Calculated properties

* 4H-CSi, Be on the Si site (Be_{Si}), 4H polytype, charge 0, spin 1, on the hexagonal site of Si, about Cs symmetry, nucleus: C with 4 Si at 1.89 to 1.91 Å, 3.01 Å from the atom with the most spin, mean of 2 alike: HSE06 carbon-13 contact hyperfine coupling 4.85 MHz, ¹³C anisotropic hyperfine parameter b (A∥ = a + 2b) 3.55 MHz, spin density integrated over the atom's Voronoi cell 0.064 electrons, s-orbital spin population in the atom's PAW sphere 0.003 electrons, integrated p spin density inside the atomic PAW sphere 0.039 electrons